DFT (r2SCAN) run on NbAu2 (#191), substitutional Cr impurity at the Nb site, 1 in 9 finished: cell length a = 4.662 Å, unit-cell parameter c = 2.746 Å, average distance from the impurity site to the 14 nearest atoms = 2.992 Å, relative change in volume per atom = 0.122 %
TASK run on Ga2AlB5N8 (R3m), C substituting for N (site 6 of 8), 3.12% C (remark: doubtful) finished: total spin moment per cell = 1.013 μB
optB88-vdW run on TaPd2 (#139) finished: density of electronic states g(E) within roughly 0.2 eV on either side of the Fermi level = 0.532 states/eV per atom, average v_F = 3.972 10⁵ m/s, Hill shear modulus = 47.16 GPa, E_Hill = 131.7 GPa, single-crystal elastic constant C11 = 239.9 GPa, single-crystal elastic constant C12 = 232.7 GPa
PET-OMat-S (machine-learned potential) run on Mn2Ga5 (#127), substitutional Cr impurity at the Mn site, 1 in 12 finished: ΔE_sub = 0.29 eV
DFT (PBEsol) run on SnGe5 (P63mc), As substituting for Ge (site 4 of 5), 1 in 40 (remark: doubtful) finished: ΔE_sub = 0.33 eV
DFT (PBEsol) run on Nb4GaTe6Se2 (Imm2), neutral Nb-on-Te antisite (site 2 of 3), 26-atom cell, from the pure elements finished: formation energy = 3.26 eV
r2SCAN+D3(BJ) run on TaMoSe3Te (#8), 2D sheet, 1 layer finished: average nearest-neighbour interatomic distance = 2.581 Å, out-of-plane distance between the outermost atoms = 3.856 Å, cell length a = 3.436 Å, lattice parameter b = 11.85 Å
DFT (PBEsol) run on Nb2MoGa2 (P4/mbm), neutral O interstitial, 30-atom cell finished: density of electronic states g(E) within roughly 0.4 eV on either side of the Fermi level = 0.453 states/eV per atom
DFT (r2SCAN) run on Zr8Bi (#139) finished: cell length a = 9.915 Å, unit-cell parameter c = 4.276 Å, mass density = 7.417 g/cm³, average nearest-neighbour interatomic distance = 3.136 Å, shortest nearest-neighbor distance = 3.110 Å
MS-B86bl run on Ca2IrO4 (#65), neutral Ir-on-Ca antisite, 28-atom cell, from the pure elements (remark: doubtful: it includes the strain energy of another functional's geometry) finished: formation energy = 6.40 eV
DFT (r2SCAN) run on Rh2B (Pnnm), (001) surface, 7.9 Å film finished: surface energy per unit area = 2.68 J m⁻²
DFT (r2SCAN) run on Mg4Pt2GaSi (P-6m2) finished: cell length a = 4.313 Å, unit-cell parameter c = 8.575 Å
BLYP run on PdNi2Ge2 (#6), (010)-oriented surface, 5.5 Å film (remark: doubtful: it includes the strain energy of another functional's geometry) finished: surface energy per unit area = 0.79 J m⁻²
optB88-vdW run on Mn5Si3-type Y5Si3, substitutional Ca impurity at the Y site (15-fold site), 5% Ca finished: density of electronic states g(E) within roughly 0.4 eV on either side of the Fermi level = 0.636 states/eV per atom
rev-vdW-DF2 run on V13Pd3 (Amm2), neutral V vacancy (site 4 of 7), 32-atom cell finished: density of electronic states g(E) within roughly 0.4 eV on either side of the Fermi level = 1.140 states/eV per atom
DFT (r2SCAN) run on Ca2CdAsBi (#36), (010)-oriented surface, 8.1 Å film finished: surface energy per unit area = 0.75 J m⁻²
DFT (r2SCAN) run on TiPdIn (#189) (remark: doubtful) finished: enthalpy of formation = -0.51 eV/atom
r2SCAN+rVV10 run on Cs3F2Cl (#164), (10-10)-oriented surface, 7.6 Å film finished: VBM depth below vacuum = 5.74 eV
hybrid DFT (HSE06) run on InGaAl2P4 (#121), (100)-oriented surface, 13.9 Å film finished: E_vac − E_CBM = 3.87 eV
B3LYP run on Cu4In4Se7S (Imm2) finished: lowest photon energy hν with α ≥ 10 μm⁻¹ = 2.234 eV, reflectivity at 589 nm = 25.55 %, n at 589 nm = 2.982, absorption index k at 589 nm = 0.406, n at 193 nm = 2.564, absorption index k at 193 nm = 1.679
DFT (r2SCAN) run on Ti2V2W3 (#166), (10-11)-oriented surface, 7.5 Å film finished: density of electronic states g(E) within roughly 0.2 eV on either side of the Fermi level = 0.776 states/eV per atom, spin polarization near the Fermi level = -11.26 %, largest single-site spin moment (m_max) = 2.044 μB
PET-MAD-S 1.6 (machine-learned potential) run on Sr2BiF2 (#139), (101)-oriented surface, 15.5 Å film finished: surface energy per unit area = 0.66 J m⁻²
SevenNet-0 (machine-learned potential) run on Ti3Co (#44) (remark: doubtful: it relaxed to a cell whose proportions differ from the given one's by over 8%) finished: volume = 15.2 Å³ per atom
DFT (PBEsol) run on Pd4Au3Al (I4/mmm), neutral Pd vacancy, 32-atom cell, from the pure elements finished: formation energy = 1.25 eV
DFT (PBEsol) run on Rh5Pt2 (#139) finished: lowest optical-branch frequency at the BZ center (negative for an imaginary mode) = 68.36 cm⁻¹
DFT (r2SCAN) run on InAl5As5Sb (#8), neutral interstitial H, 36-atom cell, from the pure elements finished: formation energy = 1.45 eV
DFT (r2SCAN) run on Au5Ag6Zn (#71), (001)-oriented surface, 18.1 Å film finished: vacuum work function = 4.55 eV
HSE12 run on NiNbP2 (#194), (11-20)-oriented surface, 8.4 Å film (remark: doubtful: it includes the strain energy of another functional's geometry) finished: surface energy per unit area = 2.06 J m⁻²
DFT (r2SCAN) run on La3Pd2Ge4 (#12) finished: volume = 23.3 Å³ per atom
HSE03 run on Ca2GaAl2 (#12), (010)-oriented surface, 4.5 Å film finished: vacuum work function = 3.20 eV
DFT (r2SCAN) run on TiMoGe4, (110) slab, about 8 Å thick (on the ordered crystal's own axes), with Si for the outermost Ge finished: vacuum work function = 4.37 eV
DFT (r2SCAN) run on Zr6AgZn (Pm-3) finished: volume = 21.0 Å³ per atom